First-principles data

Within r²SCAN on r²SCAN+rVV10 geometries, hexagonal 2H-MoTe2 (P63/mmc) with Mo sites 3.12% occupied by Re (4.1×10²⁰ dopants/cm³) (bulk layered crystal, periodic array of neutral dopants, at the undoped r2SCAN+rVV10 lattice, site symmetry mm2, no spin-orbit coupling) (remark: not checked against measurements; another form is close in energy, and other methods may prefer it) is found to have an energy of the conduction valley at K relative to the band edge (undoped host) of 0.139 eV, a change on doping in the energy of the conduction valley at K relative to the band edge of -0.005 eV, a depth of the valence valley at K below the valence band edge (undoped host) of 0.071 eV and a change on doping in the depth of the valence valley at K below the valence band edge of -0.007 eV.